DFT results

[PBEsol] CV₂ in P-3m1: compression modulus = 237 GPa
[PET-MAD-S 1.6 (machine-learned potential)] CuKS in Cmcm: compression modulus = 44 GPa
[LDA] 1T-ZrTe2 in P-3m1: compression modulus = 35 GPa
[r2SCAN+D3(BJ)] ZrTeFI in R3m: compression modulus = 35 GPa
[r²SCAN] NiCo₈ in I4/mmm: compression modulus = 206 GPa
[EAM (force field)] AuAgNi₈ in P2/m: compression modulus = 129 GPa
[PBEsol] ScYCs₂S₄ in P-3m1: compression modulus = 48 GPa
[r²SCAN] Y₄La₄Ba in I4/mmm, on the lattice of BaEu4Y4: compression modulus = 22 GPa
[PBEsol] Li2NbVS4 in P-6m2, on the lattice of Li2NbVSe4: compression modulus = 43 GPa
[PBEsol] InCuAuHf in F-43m, on the lattice of HfPdCuIn: compression modulus = 182 GPa
[LDA] VKN₂ in Fd-3m: compression modulus = 118 GPa
[rVV10] C₈H₁₀INO in P-1: compression modulus = 17 GPa
[MACE-MPA-0 (machine-learned potential)] Al₅IrCoTa in Pmm2: compression modulus = 162 GPa
[SevenNet-0 (machine-learned potential)] NbGa₄Se₈ in C2/m: compression modulus = 35 GPa
[rigid-ion Morse (force field)] zirconium germanate in R-3m: compression modulus = 284 GPa; vs observed: ZrGeO4 (I41/a): bulk modulus 238 GPa
[r²SCAN] AgLaOSe in P4/nmm: compression modulus = 74 GPa
[PET-MAD-S 1.6 (machine-learned potential)] AlMoNb₂ in P4₂/mmc: compression modulus = 162 GPa
[PBEsol] Mn₂₃B₆ in Fm-3m, at 1.5 GPa (remark: doubtful): compression modulus = 278 GPa
[PBEsol] HfWAg in P4/nmm: compression modulus = 177 GPa
[PET-OMat-S+D3(BJ) (machine-learned potential)] nitrogen dioxide in P-1, at 4.5 GPa: compression modulus = 36 GPa; vs observed: NO2 (ionic nitrosonium nitrate): bulk modulus 45 GPa (zero-pressure value from equation of state)
[rev-vdW-DF2] ZnTeSe2 in C2/m: compression modulus = 46 GPa
[r²SCAN] Sc2BiSbO6 in R3: compression modulus = 42 GPa
[PET-MAD-S 1.6+D3(BJ) (machine-learned potential)] Ga₃In₃Se₄Te₂ in Cm: compression modulus = 28 GPa
[HSE06] W₂Zr₃ in I4/mmm: compression modulus = 111 GPa
[PET-MAD-S 1.6 (machine-learned potential)] Ba2Au3Al4As in P-4m2: compression modulus = 69 GPa
[HSE06] PbHgY in P6₃mc: compression modulus = 56 GPa
[PBEsol] iron(II) sulfide in P-6m2 (remark: not the ground state): compression modulus = 104 GPa; vs observed: FeS (troilite, P-62c): bulk modulus 82 GPa (single crystal, 298 K, DAC XRD compression)
[MACE-MPA-0 (machine-learned potential)] CdZn₂Hg₃S₃Se₃ in Cm: compression modulus = 47 GPa
[MACE-MPA-0 (machine-learned potential)] BiSc₄Se₃ in Pmmm: compression modulus = 67 GPa
[SevenNet-l3i5 (machine-learned potential)] InNi₂La in Amm2: compression modulus = 83 GPa
[PBEsol] Pt3PdGe4 in Pm: compression modulus = 161 GPa
[LDA] IrLi₂CuH₆ in P-3m1: compression modulus = 44 GPa